Li2SrGeS4 (space group I-42m); DFT-LDA; electron effective mass: 0.40 mₑ
lead zirconate titanate 50/50 (space group No. 25); GGA-PBEsol (remark: doubtful); min. optical phonon freq. at Γ (imag. as negative): 15.88 cm⁻¹
Hg₃Zn₂SeTe₄ (space group No. 44); GGA-PBEsol; V/N: 30.7 Å3/atom
Cd2AsCl (space group P3m1), at 1.5 GPa; PBE+D3(BJ) (remark: without LO-TO splitting); highest-frequency Γ mode without LO–TO splitting: 214 cm⁻¹
Ba2ScNbO6 (space group P4/mmm); revTPSS; computed min. direct gap: 0.681 eV
TiSiC2 (space group P-4m2); MACE-MPA-0 (machine-learned potential); formation energy from the elements: 0.00 eV per atom
CoRu₃ (space group No. 187), +2% biaxial strain in the (0001) plane; DFT-LDA; average DOS within approximately ±0.2 eV of the Fermi level: 1.274 states/eV per atom; average Fermi velocity: 3.434 10⁵ m/s
InAlO3 (space group R32), on the lattice of InGaO3; GGA-PBE (remark: without LO-TO splitting); highest-frequency Γ mode without LO–TO splitting: 598 cm⁻¹
AlGaV2Se8 (space group C2), +1.5% biaxial strain in the (001) plane; r2SCAN+D3(BJ)-ATM (remark: doubtful: it includes the strain energy of another functional's geometry); strain energy Es: -1.037 meV/atom
SbFeO₃ (space group No. 161), +1% biaxial strain in the (0001) plane, other dimensions held; revTPSS; maximum local spin moment: 3.772 Bohr magnetons
NbTi5C2N2 (space group C2), -1% biaxial strain in the (001) plane; GGA-PBEsol; V/N: 11.3 Å3/atom
InS (space group C2/m); PBE+D3(BJ); electron effective mass: 0.27 mₑ; vs experimental value: InS (orthorhombic, Pnnm): electron mass 0.4 m_e